Calculated properties

* cubic GaSb (110)/tetragonal CuInS2 (110): r2SCAN+rVV10 work of separation W_sep 0.646 J m-2, smallest cross-interface atomic separation 2.37 angstrom, potential step due to the interface dipole -0.335 eV
* orthorhombic TiSi (110)/orthorhombic YAlO3 (100): r2SCAN+rVV10 (remark: this method failed a lab check: work of separation) work of separation W_sep 1.94 J m-2
* monoclinic V2O5 (001)/cubic SrF2 (111): r2SCAN+rVV10 work of separation W_sep 0.217 J m-2, smallest cross-interface atomic separation 2.71 angstrom, potential step due to the interface dipole -0.249 eV
* B1 KF (100)/trigonal La2O2Se (01-11): r2SCAN+rVV10 work of separation W_sep 0.362 J m-2, smallest cross-interface atomic separation 2.51 angstrom, potential step due to the interface dipole -1.86 eV